With transition-state theory on r2SCAN+rVV10, we obtain for the etch step (*Ge)2GeF2 + HF(g) + H2O(g) → (*Ge)GeF3 + *GeH + H2O(g) (HF breaking the Ge-Ge back bond, with H2O as the proton's relay; once the site has reacted with 1 HF) on Ge(100)-(2×1), with one H on each dimer atom (1.28 nm² cell) (remark: this method missed its lab check on barriers; a lower path may exist) a log10 k (k in s⁻¹, reaction from the adsorbed state, 25 °C) of -14.8, a log10 k (k in s⁻¹, reaction from the adsorbed state, 250 °C) of -3.5 and a log10 k (k in s⁻¹, reaction from the adsorbed state, 600 °C) of 2.4.